## a-In-Zn-O (cation ratio In:Zn = 1:1), O atom (bonded to 2 In and 2 Zn at 1.95 to 2.49 Å), pristine structure from quench run 4
HSE06 on r2SCAN geometries results
remark: such values missed their lab check; a learned potential made the glass
quadrupole coupling C_Q of ¹⁷O: -3.13 MHz

## near-interface oxygen vacancy in a-Al$_2$O$_3$/a-InGa$_3$Zn$_2$O$_8$, 2.3 Å into the amorphous InGa3Zn2O8 from interface 2, total charge +1, reaction: H in the O vacancy → the vacancy + H on a nearby anion
r2SCAN + transition-state theory with a kT/h prefactor results
remark: one path at one site in one model; the products have a lower arrangement; not checked against measurements
log10 of the zero-point-corrected reverse rate per second (at 125 °C): 6.2
log10 of the zero-point-corrected reverse rate per second (at 400 °C): 9.1

## reaction Ti(CH3C(CH3)O)* → Ti* + CH3C(CH3)O* on Si-terminated C54-TiSi2(111)
r2SCAN+rVV10//rev-vdW-DF2 results
remark: the same calculation in rev-vdW-DF2 missed its lab check; the barrier may be too low, as DFT didn't follow the whole path
activation barrier from the adsorbed reactant: 1.58 eV

## gaseous ReO2⁺, triplet, cation of: rhenium dioxide
ωB97X-D3(BJ) results
remark: a ground state's spin is unsure
Re-O distance (center to ligand): 1.655 Å
O-Re-O angle: 112 degrees

## gaseous AlH, name: aluminium monohydride
r2SCAN-D4//ωB97X-D3(BJ) results
remark: not checked against measurements; more diffuse functions might bind the anion more
adiabatic electron affinity: 0.42 eV
anion vertical detachment energy: 0.42 eV

## a-InGaZnO (In:Ga:Zn = 1:1:2), Zn atom (bonded to 4 O; 2.56 Å from the defect) at an O vacancy holding two H (charge +2; as one H on metal and a hydroxyl; the missing O was bonded to 1 In, 1 Ga and 2 Zn; nearest metals In at 2.0 Å, Zn at 2.2 Å, Zn at 2.4 Å, Ga at 2.6 Å and Zn at 3.5 Å)
HSE06 on r2SCAN geometries results
remark: such values missed their lab check; a learned potential made the glass; includes a lasting rearrangement of the glass
quadrupole coupling C_Q of ⁶⁷Zn: -20.4 MHz

## HF on F/Ir(211) at an F precoverage of 14.6 atoms/nm², 1.09 nm² surface supercell
RPBE//rev-vdW-DF2 results
remark: the same calculation in rev-vdW-DF2 missed its lab check on clean surfaces; an adsorbed state may be short-lived; the layer has a lower arrangement that the search missed
adsorption energy (negative if bound): -0.01 eV
change in adsorption energy from the clean surface (positive if weaker): 0.02 eV

## the gas-phase dissociation C2F5Cl → CF3CFCl + F, parent molecule: chloropentafluoroethane
ωB97M-V//ωB97X-D3(BJ) results
remark: not checked against measurements
bond dissociation energy at 0 K: 4.98 eV

## a-In-Ga-Zn-O (In:Ga:Zn = 3:1:2) containing an H_i defect, charge +1, hydroxyl configuration, O coordinated to Ga at 1.86 Å and In at 2.11 Å, second-nearest O to H at 1.53 Å
DFT (r2SCAN) results
remark: a learned potential made the glass; this method's wavenumbers just missed their lab check
harmonic O-H stretch wavenumber: 2718 cm-1
O-H bond length: 1.015 Å
Bader charge of H: 0.63 e

## bare ruthenium(0001), reaction Ru(chd)(CO)3 → Ru(chd)(CO)2* + CO* (Ru(chd)(CO)3 = tricarbonyl(1,3-cyclohexadiene)ruthenium) at a full inhibitor layer of pyridine (bound by pyridine → pyridine*; 2.5 per nm²), 1.57 nm² periodic slab, gas held at 10 Pa
transition-state theory on rev-vdW-DF2//r2SCAN+rVV10 results
remark: not checked against measurements; from a constrained structure, not a true saddle; the inhibitors move aside, over an unknown barrier; the rate leaves out the wait in a deeper state, so may be far too fast; the top may be a constrained point on the way into the layer; with estimated vibrations
log10 of the net rate per site in s⁻¹, ignoring competing reactions (150 °C): -13.0
log10 of the net rate per site in s⁻¹, ignoring competing reactions (250 °C): -11.2
log10 of the net rate per site in s⁻¹, ignoring competing reactions (350 °C): -10.0

## amorphous In-Ga oxide (In:Ga = 3:1), O atom (bonded to 2 In and 1 Ga; 3.67 Å from the defect) at interstitial H (charge +1; as a hydroxyl; nearest metals In at 2.5 Å, In at 2.7 Å, In at 2.7 Å, In at 2.9 Å and In at 3.0 Å)
DFT (r2SCAN) results
remark: not checked against measurements; a learned potential made the glass; includes a lasting rearrangement of the glass; without the cell's charged background, about 0.2 eV higher per unit of positive charge; with the core hole its sign may differ
initial-state O 1s binding-energy shift (relative to its element's mean in the defect-free film): 0.07 eV
initial-state O 1s binding-energy shift (relative to the same atom without the defect): 0.18 eV

## additional H atom in a-Ta$_{36}$Si$_{14}$N$_{50}$, average over simulation cells, without tunneling correction
RPBE + harmonic transition-state theory on rescaled r2SCAN geometries and vibrations results
remark: not checked against measurements; a cell of the glass isn't fully settled; for H in metallic glasses such barriers are mostly above the measured ones; a learned potential made the glass; may be off by several orders of magnitude
log10 of the diffusivity in m²/s (25 °C): -32.2
log10 of the diffusivity in m²/s (100 °C): -26.9
log10 of the diffusivity in m²/s (400 °C): -17.7